Computed values

1. CsNC in Amm2, orthorhombic, (010) facet, film thickness 11.5 Å: PBEsol electron affinity (EA) 1.45 eV
2. In5P4As in R3m, rhombohedral, (11-20) facet, film thickness 8.5 Å: PBE nearest-neighbor distance averaged over all atoms 2.565 Å, extent of the slab's atomic coordinates along the surface normal 7.206 Å, separation of the closest pair of atoms 2.544 Å
3. TiZr2HfSi4 in Pm, monoclinic: LAK near-Fermi-level density of states (DOS, window half-width ≈ 0.4 eV) 0.298 states/eV per atom
4. fcc ruthenium, (001) facet, film thickness 9.4 Å: PBEsol surface energy 3.43 J m⁻²
5. L12 Ni3Pt, neutral carbon at an interstitial site, periodic cell with 32 atoms: r²SCAN near-Fermi-level density of states (DOS, window half-width ≈ 0.4 eV) 1.131 states/eV per atom, spin polarization ratio near the Fermi energy -66.09 %, total magnetization of the cell 20.6 μ_B, largest on-site spin moment 0.943 μ_B
6. CaWO4 (calcium tungstate) in I41/a, tetragonal, (001) facet, film thickness 11.5 Å: PBE nearest-neighbor distance averaged over all atoms 1.908 Å, extent of the slab's atomic coordinates along the surface normal 10.56 Å, separation of the closest pair of atoms 1.783 Å
7. TiHf2C3 in Immm, orthorhombic, (001) facet, film thickness 14.3 Å: PBEsol E_vac − EF 3.51 eV
8. In2PAs in I-42d, tetragonal, (110) facet, film thickness 4.2 Å: PBEsol calculated electronic band gap 1.59 eV
9. NiCoHfSi2 in C2/m, monoclinic: WC near-Fermi-level density of states (DOS, window half-width ≈ 0.4 eV) 0.638 states/eV per atom
10. Ti2SiGe in Pmmm, orthorhombic: MACE-MPA-0 (machine-learned potential) formation enthalpy -0.49 eV atom⁻¹
11. Bi2Sb2Se3Te3 in Pm: MACE-MPA-0+D3(BJ) (machine-learned potential) (remark: without LO-TO splitting) maximum zone-center phonon frequency (no LO-TO splitting) 180 1/cm
12. GaAl4As5 in Imm2, (100) surface, 8.0 Å film: rSCAN electron affinity (EA) 4.19 eV
13. Al3NPAs in P3m1, trigonal, (11-20) facet, film thickness 5.5 Å: WC IP 5.10 eV
14. zinc-blende BP in F-43m, (110) surface, 11.2 Å film: r²SCAN nearest-neighbor distance averaged over all atoms 1.932 Å, extent of the slab's atomic coordinates along the surface normal 9.886 Å, separation of the closest pair of atoms 1.890 Å
15. C2As2Te in P-3m1, trigonal, freestanding sheet, 2 monolayers: LDA near-Fermi-level density of states (DOS, window half-width ≈ 0.2 eV) 0.222 states/eV per atom
16. Ti3HfO8 in Amm2, orthorhombic: r²SCAN low-frequency dielectric constant 39.2
17. Al5Cu2AgIr2 in Cm, monoclinic: PBE unit cell dimension a 12.45 Å, b-axis lattice constant 4.198 Å, unit cell dimension c 7.012 Å
18. Al5As3Sb2 in R3m, rhombohedral: PBE formation enthalpy -0.33 eV atom⁻¹
19. GeSiO4 in Cmmm, orthorhombic, neutral antisite germanium on the silicon sublattice, 48-atom supercell, referenced to the pure elements: r²SCAN formation energy 3.20 eV
20. zinc-blende GaN in F-43m, (110) surface, 6.4 Å film: HSE06@PBE calculated electronic band gap 2.82 eV [experiment: bulk GaN (zincblende, F-43m): band gap = 3.3 eV (0 K, direct)]
21. AlScY2N4 in I4/mmm, tetragonal: HSE06 calculated electronic band gap 1.49 eV
22. BiSb3Te6 in P1, neutral Sb vacancy (site 3 of 3), 30-atom cell, from the pure elements: PBE+D3(BJ) (remark: doubtful) formation energy 1.65 eV
23. V2W2S7Te in P3m1, trigonal, phosphorus on the sulfur site (site 7 of 7), x_P = 14.3%: PBE+D3(BJ) near-Fermi-level density of states (DOS, window half-width ≈ 0.4 eV) 0.552 states/eV per atom, spin polarization ratio near the Fermi energy -16.79 %, total magnetization of the cell 1.462 μ_B, largest on-site spin moment 0.765 μ_B
24. BiSnSbTe4 in R-3m, rhombohedral: rVV10 (remark: doubtful: the gap is so narrow that the bands may be inverted) orientationally averaged effective hole mass (harmonic average) 0.081 mₑ